First-principles data

When the Ir(100) surface with a layer of adsorbed MeCp ligands (simulation cell of 1.19 nm² in the surface plane) is calculated with r²SCAN+rVV10//rev-vdW-DF2 (remark: not checked against measurements; a forced packing, past saturation), the ΔE$_{f}$ per adsorbate at 4.2 nm^-2 vs. CH$_{4}$(g) and H$_{2}$(g), mean is 5.46 eV.
We ran r²SCAN+rVV10//rev-vdW-DF2 on P adlayer on the Al-terminated NiAl(100) surface (simulation cell of 1.0 nm² in the surface plane) (remark: not checked against measurements; at best metastable in rev-vdW-DF2) and found that its ΔE$_{f}$ per adsorbate at 16.1 nm^-2 vs. PH$_{3}$(g) and H$_{2}$(g), mean is -0.44 eV.